BEEF-vdW predicts that Fe3Si4 [C2/m] (spins alternating (010) planes) has a density of states within about 0.4 eV of the Fermi energy of 0.853 states/eV per atom, a maximum spin magnetic moment on a single atom of 1.246 Bohr magnetons and a ΔE relative to the FM-initialized calculation of 28.83 meV per Fe atom.

DFT-LDA predicts that Ca2PtRhSi2 [P21/m] has a density of states within about 0.4 eV of the Fermi energy of 0.575 states/eV per atom.

rev-vdW-DF2 predicts that Pu3Pb [P4mm] has a density of states within about 0.4 eV of the Fermi energy of 3.348 states/eV per atom and a maximum spin magnetic moment on a single atom of 5.257 Bohr magnetons.

DFT (PBEsol) predicts that HfTi4N [C2/c] has a density of states within about 0.4 eV of the Fermi energy of 0.942 states/eV per atom.

v2-sregTM gives MgZr2ScRu2 [P4/mmm] a density of states within about 0.4 eV of the Fermi energy of 0.595 states/eV per atom.

rSCAN predicts that Bi2Sn3Sb6 [R3m] has a density of states within about 0.4 eV of the Fermi energy of 0.362 states/eV per atom.

BLYP predicts that Ta4W3Ru [Pmmm] has a density of states within about 0.4 eV of the Fermi energy of 0.526 states/eV per atom.

DFT-LDA gives CoIn3 [P42/mnm] (-0.8% biaxial strain in the (100) plane) a density of states within about 0.4 eV of the Fermi energy of 0.461 states/eV per atom.